According to SevenNet-l3i5 (machine-learned potential), TiW2AlC2 (P63/mmc) has a shear modulus (VRH average) of 81.28 GPa, an E_VRH of 216.3 GPa, a second-order elastic constant C11 of 327.3 GPa, a second-order elastic constant C12 of 144.9 GPa, a second-order elastic constant C13 of 163.9 GPa and a second-order elastic constant C33 of 312.7 GPa. According to MACE-MPA-0 (machine-learned potential), FeCo3B4 (Pmm2) has a shear modulus (VRH average) of 129.8 GPa, an E_VRH of 331.1 GPa, a νH of 0.276, a longitudinal sound speed in the polycrystalline material of 7.572 km/s, a vt (polycrystal) of 4.215 km/s and a ΘD (elastic) of 703.5 K. At the PET-OMat-S (machine-learned potential) level, sodium lithium niobium telluride (NaLiNb2Te4) (P-3m1) (with the lattice vectors of NaLiNb2Se4) shows a shear modulus (VRH average) of 48.41 GPa, an E_VRH of 128.7 GPa, a second-order elastic constant C11 of 173.1 GPa, a second-order elastic constant C12 of 102.2 GPa, a second-order elastic constant C13 of 104.5 GPa and a second-order elastic constant C33 of 165.4 GPa. At the PET-OMat-S (machine-learned potential) level, BeHg5Te6 (P3m1) shows a shear modulus (VRH average) of 13.32 GPa, an E_VRH of 35.50 GPa, a second-order elastic constant C11 of 51.20 GPa, a second-order elastic constant C12 of 29.39 GPa, a second-order elastic constant C13 of 21.99 GPa and a second-order elastic constant C33 of 69.27 GPa. According to Stillinger-Weber (force field), HgCdSSe (Cm) has a shear modulus (VRH average) of 28.21 GPa, an E_VRH of 72.79 GPa, a νH of 0.290, a longitudinal sound speed in the polycrystalline material of 3.784 km/s, a vt (polycrystal) of 2.058 km/s and a ΘD (elastic) of 229.4 K. At the SevenNet-l3i5 (machine-learned potential) level, ScLiAlSn (Pmmm) (remark: doubtful: it relaxed to a cell whose proportions differ from the given one's by over 8%) shows a shear modulus (VRH average) of 30.45 GPa, an E_VRH of 77.65 GPa, a νH of 0.275, a longitudinal sound speed in the polycrystalline material of 4.843 km/s, a vt (polycrystal) of 2.698 km/s and a ΘD (elastic) of 331.7 K. According to EAM (force field), Ti3Pb intermetallic (Pm-3m) has a shear modulus (VRH average) of 25.32 GPa, an E_VRH of 70.42 GPa, a second-order elastic constant C11 of 126.0 GPa, a second-order elastic constant C12 of 97.87 GPa, a second-order elastic constant C44 of 37.56 GPa and a νH of 0.391. According to rigid-ion Morse (force field), ordered Sn0.75Ge0.25O2 (C222) has a shear modulus (VRH average) of 73.28 GPa, an E_VRH of 193.9 GPa, a νH of 0.323, a longitudinal sound speed in the polycrystalline material of 6.721 km/s, a vt (polycrystal) of 3.438 km/s and a ΘD (elastic) of 495.0 K.